Within rev-vdW-DF2, the band of the antisymmetric B-O stretch of OH bonded to B (one mode per cell) at the reacting site before the step B-O-H* + Hf(NMe2)4 → B-O-Hf(NMe2)3* + HNMe2 (earlier: BCl3 binds at O-H and loses Cl as HCl, then H2O replaces the grafted group's Cl with OH, releasing HCl (twice)) on alpha-cristobalite SiO₂ (101) surface carrying 4.9 × 10¹⁴ single silanols/cm² (slab model with a cell area of 1.6 nm²) is found to have an average length of the stretching bonds of 1.380 Å.
Within rev-vdW-DF2, the reaction CH* → C* + H* on Al-terminated D023-ZrAl3(110) (remark: this method missed its lab check; the surface itself rearranges) is found to have an E_a from the adsorbed reactant of 1.62 eV.
Diffusion of interstitial oxygen in Mo₂C (Pbcn) was studied in r2SCAN+rVV10 on rescaled r2SCAN geometries (remark: not checked against measurements; the lowest interstitial has a host atom off its site, which may take a high barrier to reach; in the undisturbed crystal it would dissolve less, bind to vacancies more strongly and perhaps move faster; reaching this path from the most stable site may cost more), where its E_m along [001] (no ZPE) equals 0.84 eV and its activation energy for migration parallel to [001] including r2SCAN zero-point energy equals 0.79 eV.
A Fe atom (in C4FeO4; bonded to 4 C, and to O of the surface) of the adsorbed product of the step Fe(CO)5 → Fe(CO)4* + CO on (1̄11)-oriented monoclinic HfO₂ after surface hydroxylation (2.3 × 10¹⁴ terminal and 2.3 × 10¹⁴ bridging OH groups/cm²) (adsorption density 0.76 nm⁻²) was studied in r2SCAN on r2SCAN+rVV10 geometries (remark: the product may have lower forms; less sure, as electrons probably drifted into a level that the hole pulls down), where its net Bader charge of the core-ionized iron atom, core-hole charge included equals 0.78 e and its core-hole-induced increase in the adsorbate's Bader electron count (overestimates CT) equals 0.22.
an extra Ti atom in fluorosilicate glass (SiOF) with 7% F (charge q = +1, E_F − E_VBM = E_g/2, mean of the per-cell minimum-energy sites) was studied in HSE06 on r2SCAN geometries (remark: not checked against measurements; the glass is a bond-switching model), where its solution energy relative to a free Ti atom equals -3.43 eV.
Within HISS, near-interfacial oxygen vacancy in the Al₂SiO₅/GaN(0001) system (d = 2.5 Å into a-Al₂SiO₅ from interface 2 (GaN N face (0001̄) / Al₂SiO₅), site bonded to 1×Al + 1×Si) (remark: one site in one model; a metastable level in HSE06; a nearby site is lower; a lower state of another sort isn't counted; not converged with the cell's size; a lower structure may be missing; the same calculation in HSE06 missed its lab check) is found to have a +2/+1 CTL relative to the GaN VBM of 2.82 eV.
Within LAK ΔSCF on r2SCAN geometries, an N atom (bonded to 6 Ti at 2.06 to 2.13 Å; 3.5 Å from the defect's centre; 2.1 Å into the electrode from the electrode's outer plane) at interstitial H (3.2 Å into the electrode from the electrode's outer plane) in a stack of HfO₂ (amorphous) contacted on both sides by TiN(001) (remark: atoms' shifts narrowly missed their lab check; one small model of the interface; the stack has a lower, rebuilt form) is found to have a N 1s BE (vs. E_F, calibrated to one measured line) of 397.28 eV and a N 1s core-electron binding energy (CEBE) minus its mean inside the electrode without the defect of 0.22 eV.
An O atom (bonded to C and Si, and to Mg of the surface; one of 4 alike) of intact adsorbed Si(OEt)4 on bare MgO (100) substrate (adsorption density 0.71 nm⁻²) was studied in r2SCAN+rVV10, where its O–C bond length equals 1.43 Å, its O–Si bond length equals 1.74 Å, its r(O_ads–Mg_surf) equals 2.18 Å and its z coordinate relative to the highest non-hydrogen atom of the slab without adsorbate equals 2.2 Å.
The recoil ejection of Ti from the surface of initially bare TiN(100), with N replaced by 3 F at 1.4 per nm² (one trajectory following a 9.235 eV push of Ti directly away from the surface along its normal, 4 Ti-N and 1 Ti-F bonds holding it, 2.04 Å beneath the uppermost atom, 0.71 nm² cell at 0 K) was studied in r2SCAN molecular dynamics, where its normal kinetic energy of the Ti atom at 87.82 fs equals 1.62 eV, its normal kinetic energy of the Ti atom at 107.47 fs equals 1.20 eV, its normal kinetic energy of the Ti atom at 132.73 fs equals 0.86 eV and its normal kinetic energy of the Ti atom at 160.8 fs equals 0.68 eV.
Within HSE, the Hf(Al)–Zr(Al) center in wurtzite AlN (charge +1, spin 1/2, about C1 symmetry, nucleus: N with 3 Al at 1.87 to 1.89 Å and 1 Zr at 2.10 Å, 2.1 Å from the atom with the most spin) is found to have a smallest-magnitude principal value of the ¹⁴N hyperfine tensor of 6.63 MHz, a ¹⁴N principal hyperfine coupling constant (middle by magnitude) of 6.76 MHz, a principal ¹⁴N hyperfine coupling constant of largest magnitude of 12.3 MHz and a core spin-polarisation contribution to the ¹⁴N Fermi contact term of -1.46 MHz.
Within transition-state theory with Eckart tunneling on ωB97M-V//ωB97X-D3(BJ), the gas-phase conversion of SiHCl₃ to PH₂SiCl₃ via protonolysis by PH₃ with release of H₂ (remark: this method missed its lab check on rates) is found to have a log₁₀ of the rate coefficient in cm³ molecule⁻¹ s⁻¹ at 100 °C in the high-pressure limit of -46.3, a log₁₀ of the rate coefficient in cm³ molecule⁻¹ s⁻¹ at 200 °C in the high-pressure limit of -39.7, a log₁₀ of the rate coefficient in cm³ molecule⁻¹ s⁻¹ at 300 °C in the high-pressure limit of -35.1 and a log₁₀ of the rate coefficient in cm³ molecule⁻¹ s⁻¹ at 400 °C in the high-pressure limit of -31.9.
Within HSE, Ca on Al's site next to interstitial Cu in alpha-Al2O3 (R-3c) (charge +1, spin 1/2, about C1 symmetry, nucleus: O with 1 Cu at 1.86 Å, 3 Al at 1.87 to 2.08 Å and 1 Ca at 2.31 Å, 1.86 Å from the atom with the most spin) is found to have a ¹⁷O HFC principal value A_ii (lowest in magnitude) of -17.9 MHz, a ¹⁷O HFC principal value A_ii (second largest in magnitude) of -18.1 MHz, a ¹⁷O HFC principal value A_ii (greatest in magnitude) of -76.7 MHz and a core spin-polarisation contribution to A_iso(¹⁷O) of 15.3 MHz.
one molybdenum atom incorporated substitutionally on the silicon sublattice of TiSi₂ (C54 phase) 2.8 Å below the Si/Ti-terminated (131) surface (indexed with a < b < c) was studied in rev-vdW-DF2, where its Mo height above the topmost atoms of the clean surface equals -3.00 Å, its Mo off-centering distance equals 0.28 Å, its shortest Mo–Si distance equals 2.59 Å, its shortest Mo–Ti distance equals 2.59 Å, its Bader charge of the molybdenum atom equals -0.19 e and its maximal displacement magnitude among host atoms equals 0.22 Å.
Within r²SCAN, interstitial F near the a-HfO₂/a-InGaZn₄O₇ interface (in a-InGaZn₄O₇, 0.4 Å from interface 2, bonded to 2 Hf when q = +1 and to 1 Hf when q = -1, E_F − E_VBM(a-InGaZn₄O₇) = 0, F₂ molecular reference) (remark: one site in one model; its depth differs with its charge; not checked against measurements) is found to have a defect formation energy in charge state -1 of -0.86 eV.
Within HISS, a regular Si-O bond near the interface of HfO2/nitrided SiO2 on Si(001) (1.4 Å into the amorphous SiO2 from interface 2, the first interface of SiO2 with HfO2, total charge 0, reaction: Si-O + H2 → Si-H + H-O) (remark: one path at one site in one model; an end point may not be fully relaxed; the reactants have a lower arrangement; not checked against measurements) is found to have an E_a (forward) of 2.18 eV and a reaction energy ΔE_r (E_FS − E_IS) of 1.57 eV.
HfS₂ with a parallel MgCl₂ layer on top displaced halfway from AbC AbC to AbC BcA registry (stacking sequence read from the bottom up, capital letters denote anions, lattice-matched by strain) was studied in HSE06-D3(BJ) on r2SCAN+rVV10 geometries (remark: not checked against measurements; sensitive to the layer spacing, which this method didn't relax), where its ΔE relative to AbC AbC stacking equals 18.89 meV per unit cell.
In diffusion along the coincidence interface of Ir(111) with O-terminated α-quartz SiO2(0001) (matched at 13:4 surface cells, rotated by 13.9°, SiO2 strained by -0.4% and -0.4%) was studied in r²SCAN (remark: this method missed its lab check; an idealized interface; metastable, as the host can rebuild around the defect; may depend on the cell's width), where its activation enthalpy of diffusion in the [1̄01] direction, including any defect formation enthalpy equals 1.72 eV, its activation enthalpy of diffusion in the [12̄1] direction, including any defect formation enthalpy equals 1.72 eV, its change in diffusion activation energy from bulk to boundary (direction of lowest activation energy) equals -2.22 eV and its effective boundary activation energy with segregation, Q_gb + E_seg, minus the bulk activation energy (lowest-Q direction) equals -4.21 eV.
An In atom (bonded to 5 O; to 6 O without the defect; 3.59 Å from the defect) at interstitial H (charge -1; as H on metal; nearest metals In at 1.9 Å, In at 2.0 Å, Zn at 2.5 Å, In at 3.0 Å and In at 3.6 Å) in amorphous multicomponent oxide with In, Ga and Zn cations in a mole ratio of 10:1:1 was studied in LAK on r2SCAN geometries (remark: such values missed their lab check, which had only other elements; a learned potential made the glass; usually not the lowest form at this charge), where its indium-115 quadrupolar coupling C_Q equals -264 MHz.
Within r²SCAN, an O atom (bonded to 1 Ga and 3 Zn; 3.86 Å from the defect) at an O vacancy holding two H (charge +2; as one H on metal and a hydroxyl; the missing O was bonded to 1 In, 1 Ga and 2 Zn; nearest metals Ga at 1.9 Å, Zn at 2.0 Å, In at 2.6 Å, Ga at 3.3 Å and Zn at 3.5 Å) in amorphous In-Ga-Zn oxide (In:Ga:Zn = 1:1:4) (remark: not checked against measurements; a learned potential made the glass; the structure isn't a minimum in HSE06; without the cell's charged background, about 0.2 eV higher per unit of positive charge; with the core hole its sign may differ) is found to have an initial-state oxygen 1s core-electron binding energy minus its mean value in the film without defects of 0.36 eV and an initial-state oxygen 1s core-electron binding energy minus that of the same atom without the defect of -0.03 eV.
Within HSE, the C(N)–N(O) center in sinoite (Si₂N₂O) (charge +1, spin 1/2, about C1 symmetry, nucleus: Si with 4 N at 1.69 to 1.87 Å, 1.87 Å from the atom with the most spin) is found to have a Voronoi spin population of the atom of 0.004 electrons, a local s-channel spin population (PAW-sphere projection) of -0.002 electrons, a spin-up minus spin-down p occupation in the atom's PAW sphere of -0.004 electrons and a d-orbital spin population in the atom's PAW sphere of 0.003 electrons.
the reaction N₂H₄* + F* → NH₂NH* + HF* on the Ir(100) surface was studied in harmonic transition-state theory on r2SCAN+rVV10//rev-vdW-DF2 (remark: the same calculation in rev-vdW-DF2 missed its lab check on barriers), where its log₁₀(k_−1/s⁻¹), reverse step, per site with θ = 1 for each reacting adsorbate, T = 300 °C equals 10.1.
Within G0W0@ωB97X-D3(BJ)//ωB97X-D3(BJ), gaseous Rh(hfac)(CO)2 (name: dicarbonyl(hexafluoroacetylacetonato)rhodium) (remark: not checked against measurements) is found to have a binding energy of occupied level 25, counted from the highest, with levels of like energy grouped of 20.6 eV, a binding energy of occupied level 26, counted from the highest, with levels of like energy grouped of 21.2 eV, a binding energy of occupied level 27, counted from the highest, with levels of like energy grouped of 22.3 eV, a binding energy of occupied level 28, counted from the highest, with levels of like energy grouped of 24.0 eV, a binding energy of occupied level 29, counted from the highest, with levels of like energy grouped of 24.8 eV and a binding energy of occupied level 30, counted from the highest, with levels of like energy grouped of 25.8 eV.
Within harmonic transition-state theory on rev-vdW-DF2, the reaction Ni(EtCp)* → Ni(cyclo[C(CHCH3)CHCHCHCH])* + H* on Ni(111) (remark: this method missed its lab check on barriers; an adsorbate's ring lies on the surface, and has nearly left its metal) is found to have a log₁₀(k_−1/s⁻¹), reverse step, per site with θ = 1 for each reacting adsorbate, T = 300 °C of 5.5.
Mo_i in amorphous La₂Si₂O₇ (charge q = +4, E_F − E_VBM = E_g/2, mean of the per-cell minimum-energy sites) was studied in r2SCAN+rVV10 on r2SCAN geometries (remark: not checked against measurements; a learned potential made the glass), where its solution energy relative to bulk Mo equals -0.02 eV and its solution energy relative to a free Mo atom equals -6.00 eV.